Calculated properties

| Formula | Case | Functional | Remark | Result |
|---|---|---|---|---|
| amorphous 3:2:1 indium-gallium-zinc oxide | In atom (bonded to 5 O; 3.13 Å from the defect) at interstitial H (charge +1; as a hydroxyl; nearest metals In at 2.5 Å, In at 2.5 Å, In at 2.6 Å, In at 3.1 Å and Ga at 3.3 Å) | HSE06 on r²SCAN geometries | such values missed their lab check, which had only other elements; a learned potential made the glass | C_Q (e²qQ/h) of ¹¹⁵In -134 MHz |
| amorphous In-Zn oxide (In:Zn = 5:1) | In atom (bonded to 6 O; 3.90 Å from the defect) at interstitial H (charge -1; as H on metal; nearest metals In at 1.7 Å, In at 2.5 Å, In at 3.1 Å, In at 3.3 Å and In at 3.4 Å) | LAK on r²SCAN geometries | such values missed their lab check, which had only other elements; a learned potential made the glass; usually not the lowest form at this charge; includes a lasting rearrangement of the glass | C_Q (e²qQ/h) of ¹¹⁵In -295 MHz |
| amorphous In-Ga-O with In:Ga = 2:1 | In atom (bonded to 6 O at 2.06 to 2.30 Å), defect-free, quenched sample 3 | DFT-r2SCAN | such values missed their lab check, which had only other elements; a learned potential made the glass | C_Q (e²qQ/h) of ¹¹⁵In -94 MHz; asymmetry ηQ of the quadrupole coupling tensor 0.51 |
| amorphous In-Zn oxide (In:Zn = 2:1) | In atom (neighbours O at 2.05, 2.05, 2.12, 2.16 and 2.31 Å; nearest metal Zn at 2.89 Å; 2.26 Å from the defect) at an O vacancy (charge +2; the missing O was bonded to 3 In and 1 Zn; nearest metals In at 2.3 Å, Zn at 2.4 Å, In at 2.7 Å, In at 2.8 Å and In at 3.0 Å) | HSE06 on r²SCAN geometries | such values missed their lab check, which had only other elements; a learned potential made the glass; includes a lasting rearrangement of the glass | C_Q (e²qQ/h) of ¹¹⁵In -268 MHz; asymmetry ηQ of the quadrupole coupling tensor 0.53 |
| amorphous In-Zn-O with In:Zn = 1:1 | In atom (bonded to 6 O at 2.11 to 2.31 Å) (the higher in coupling of 2 such), defect-free, quenched sample 5 | HSE06 on r²SCAN geometries | such values missed their lab check, which had only other elements; a learned potential made the glass | C_Q (e²qQ/h) of ¹¹⁵In 206 MHz |